bare, unpassivated (100) MgO, C atom (bonded to 3 H and Si; one of 2 alike) of intact adsorbed SiMe2(NMe2)2, adsorbate coverage of 0.71 per nm² / PBEsol ΔSCF on r²SCAN+rVV10 geometries (remark: not checked against measurements) / ΔEb(C 1s) vs. C bound to 3 H and one Si in gaseous (CH3)2Si[N(CH3)2]2: -0.15 eV
SiO2(101) (α-cristobalite, single SiOH: 4.9 nm⁻²), C atom (bonded to H and 3 C; one of 3 alike) of intact adsorbed Al(iBu)3, adsorbate coverage of 0.61 per nm² / r²SCAN ΔSCF on r²SCAN+rVV10 geometries (remark: not checked against measurements) / core-level C 1s binding-energy shift (relative to C bonded to H and 3 C in gaseous Al(iBu)3): -0.64 eV / initial-state part of the C 1s shift (relative to C bonded to H and 3 C in gaseous Al(iBu)3): -0.14 eV
(2×2) phase of fcc-site O on Pt(111) at 1/4 ML coverage, C atom (in C9H9O3Ru; bonded to 2 H and C, and to Pt of the surface) of the adsorbed product of the step Ru(dmbd)(CO)3 → C9H9O3Ru* + H* (Ru(dmbd)(CO)3 dissociates at a C-H bond of one of the diene's methyls; dmbd = 2,3-dimethylbutadiene), adsorbate coverage of 0.94 per nm² / RPBE ΔSCF on r²SCAN+rVV10 geometries (remark: not checked against measurements; the program warned about the relaxation's electronic state; the product may have lower forms) / core-level C 1s binding-energy shift (relative to C bonded to 2 H, C and Ru in gaseous Ru(dmbd)(CO)3, after adding the adsorbate-free surface's work function): -0.91 eV
4H-SiC, Cl on the C site complexed with Mg on the Si site, 4H polytype, charge +1, on the C site with 4 Si at 1.89 Å and the Si site with 4 C at 1.89 to 1.90 Å, atom: C with 3 Si at 1.81 to 1.83 Å and 1 Mg at 2.01 Å, 2.0 Å from the defect / PBEsol ΔSCF on r²SCAN geometries (remark: such values missed their lab check) / carbon 1s core-electron binding energy minus its value at the same site in the defect-free lattice: -0.84 eV / C 1s BE shift referenced to the mean over C sites in the pristine host: -0.81 eV
clean Si(111) 2×2, adatom/rest-atom reconstructed, C atom (bonded to 3 H and N; one of 2 alike) of intact adsorbed SiMe3(NMe2), adsorbate coverage of 0.65 per nm² / PBEsol ΔSCF on r²SCAN+rVV10 geometries (remark: not checked against measurements; the real surface's full reconstruction is left out) / C 1s BE shift referenced to C attached to 3 H and one N in TMSDMA vapor: 0.34 eV
pristine tungsten (110) substrate, C atom (bonded to 3 H and N; one of 6 alike) of intact adsorbed SiH(NMe2)3, adsorbate coverage of 0.88 per nm² / r²SCAN ΔSCF on r²SCAN+rVV10 geometries (remark: not checked against measurements; at best metastable, as a reacted form is lower) / ΔBE(C 1s) vs. C bonded to 3 H and N in SiH(NMe2)3(g) (adsorbate-free surface work function added): -0.57 eV / initial-state part of the C 1s shift (relative to C bonded to 3 H and N in gaseous SiH(NMe2)3, after adding the adsorbate-free surface's work function): 1.84 eV / final-state (screening) part of the C 1s shift (relative to C bonded to 3 H and N in gaseous SiH(NMe2)3, after adding the adsorbate-free surface's work function): -2.41 eV
hydroxylated wurtzite ZnO(10-10), with 3.0 terminal OH, 3.0 bridging OH and 3.0 H2O per nm², C atom (in C2H5S; bonded to 3 H and C) of reacted EtSH (split into C2H5S (on Zn) and H2O (with OH from the slab, with no bond to the surface)), coverage 0.75 per nm² / HSE06 ΔSCF on r²SCAN+rVV10 geometries (remark: not checked against measurements; other products may be lower) / C 1s XPS chemical shift from C bound to 3 H and one C in gas-phase CH3CH2SH: -1.60 eV
adsorbate-free β-Ga2O3(010), C atom (bonded to 2 H, C and S) of intact adsorbed EtSH, adsorbate coverage of 0.73 per nm² / r²SCAN ΔSCF on r²SCAN+rVV10 geometries (remark: not checked against measurements; the surface is metastable, as it has a lower form; at best metastable, as a reacted form is lower) / C 1s chemical shift relative to C bonded to 2 H, C and S in gas-phase ethyl mercaptan: 0.18 eV / initial-state part of the C 1s shift (relative to C bonded to 2 H, C and S in gaseous EtSH): 1.48 eV / final-state (screening) part of the C 1s shift (relative to C bonded to 2 H, C and S in gaseous EtSH): -1.30 eV
(111)-oriented bixbyite In2O3 with a bare surface, C atom (bonded to O and 2 C) of intact adsorbed acetylacetone (enol), adsorbate coverage of 0.56 per nm² / r²SCAN ΔSCF on r²SCAN+rVV10 geometries (remark: not checked against measurements; at best metastable, as a reacted form is lower) / C 1s BE relative to C coordinated to O and 2 C in acetylacetone vapor (1.25, 1.43 and 1.50 Å from the adjacent heavy atoms): -1.80 eV / initial-state part of the C 1s shift (relative to C bonded to O and 2 C in gaseous Hacac, 1.25, 1.43 and 1.50 Å from its heavy neighbours): -0.38 eV / final-state (screening) part of the C 1s shift (relative to C bonded to O and 2 C in gaseous Hacac, 1.25, 1.43 and 1.50 Å from its heavy neighbours): -1.42 eV
hydroxylated α-Al2O3(0001) termination with 15.3 μ-OH/nm², C atom (in a molecule with no bond to the surface; bonded to H and 2 C; one of 5 alike) of intact adsorbed aniline, adsorbate coverage of 0.73 per nm² / HSE06 ΔSCF on r²SCAN+rVV10 geometries (remark: not checked against measurements) / carbon 1s core-level binding-energy shift relative to C bonded to H and 2 C in gaseous aniline, a mean over 5 such atoms: -0.55 eV
nitrided SiO2 on the 4H-SiC{0001} faces, C atom (bonded to 2 H at 1.09 Å and 2 Si at 1.94 to 1.96 Å; bonded to the added H; 1.3 Å into the amorphous SiO2 from the interface at the Si face (0001) of 4H-SiC) at interstitial H (charge +1; 1.5 Å into the amorphous SiO2 from the interface at the Si face (0001) of 4H-SiC) in a stack / r²SCAN ΔSCF on HSE06 geometries (remark: atoms' shifts narrowly missed their lab check; one small model of the interface; includes a wider rearrangement of the stack; atoms move off their sites; includes this model's interface dipole) / C 1s core-level shift relative to the mean binding energy inside defect-free 4H-SiC: 1.02 eV
(0001)-oriented β-Si3N4 with surface concentrations of 6.0 × 10¹⁴ NH2/cm² and 6.0 × 10¹⁴ NH/cm², C atom (in a molecule with no bond to the surface; bonded to 3 H and C; one of 9 alike) of intact adsorbed Ta(NtBu)(NEt2)3, adsorbate coverage of 0.67 per nm² / r²SCAN ΔSCF on r²SCAN+rVV10 geometries (remark: not checked against measurements) / core-level C 1s binding-energy shift (relative to C bonded to 3 H and C in gaseous Ta(NtBu)(NEt2)3, a mean over 9 such atoms): -0.79 eV / initial-state part of the C 1s shift (relative to C bonded to 3 H and C in gaseous Ta(NtBu)(NEt2)3, a mean over 9 such atoms): 0.06 eV / final-state (screening) part of the C 1s shift (relative to C bonded to 3 H and C in gaseous Ta(NtBu)(NEt2)3, a mean over 9 such atoms): -0.85 eV
pristine palladium (111) substrate, C atom (bonded to O and 2 C, and to Pd of the surface; C-O 1.33 Å, C-C 1.47 to 1.53 Å, C-surface Pd 2.12 Å) of intact adsorbed hexafluoroacetylacetone (enol), adsorbate coverage of 0.95 per nm² / r²SCAN ΔSCF on r²SCAN+rVV10 geometries (remark: not checked against measurements) / core-level C 1s binding-energy shift (relative to C bonded to O and 2 C in gaseous Hhfac, 1.23, 1.43 and 1.54 Å from its heavy neighbours, after adding the adsorbate-free surface's work function): -3.58 eV / initial-state part of the C 1s shift (relative to C bonded to O and 2 C in gaseous Hhfac, 1.23, 1.43 and 1.54 Å from its heavy neighbours, after adding the adsorbate-free surface's work function): -0.30 eV / final-state (screening) part of the C 1s shift (relative to C bonded to O and 2 C in gaseous Hhfac, 1.23, 1.43 and 1.54 Å from its heavy neighbours, after adding the adsorbate-free surface's work function): -3.28 eV
pristine tantalum (110) substrate, C atom (in C5H12AlO; bonded to H, O and 2 C) of reacted AlMe2(OiPr) (split into C5H12AlO (on Ta) and H (on Ta)), adsorbate coverage of 0.81 per nm² / r²SCAN ΔSCF on r²SCAN+rVV10 geometries (remark: not checked against measurements; other products may be lower) / core-level C 1s binding-energy shift (relative to C bonded to H, O and 2 C in gaseous AlMe2(OiPr), after adding the adsorbate-free surface's work function): -0.29 eV / initial-state part of the C 1s shift (relative to C bonded to H, O and 2 C in gaseous AlMe2(OiPr), after adding the adsorbate-free surface's work function): 2.07 eV / final-state (screening) part of the C 1s shift (relative to C bonded to H, O and 2 C in gaseous AlMe2(OiPr), after adding the adsorbate-free surface's work function): -2.36 eV
bare TiN(100), C atom (in C6H14N; bonded to H, N and 2 C; one of 2 alike) of the adsorbed product of the step SiH3* → SiH2* + H* (earlier: SiH3(NiPr2) dissociates at its bond to NiPr2), coverage 0.86 per nm² / r²SCAN ΔSCF on r²SCAN+rVV10 geometries (remark: not checked against measurements; the product may have lower forms; the hole is probably overscreened in this small cell) / core-level C 1s binding-energy shift (relative to C bonded to H, N and 2 C in gaseous SiH3(NiPr2), after adding the adsorbate-free surface's work function): -2.36 eV / final-state (screening) part of the C 1s shift (relative to C bonded to H, N and 2 C in gaseous SiH3(NiPr2), after adding the adsorbate-free surface's work function): -1.79 eV
clean (001) face of HfO2 in the monoclinic phase, C atom (in C2H5; bonded to 3 H and C) of reacted AlEt3 (split into C4H10Al (on Hf and O) and C2H5 (on Hf)), adsorbate coverage of 0.95 per nm² / HSE06 ΔSCF on r²SCAN+rVV10 geometries (remark: not checked against measurements; the surface is metastable, as it has a lower form; other products may be lower) / C 1s CLS (zero at C attached to 3 H and C in gas-phase AlEt3): -0.73 eV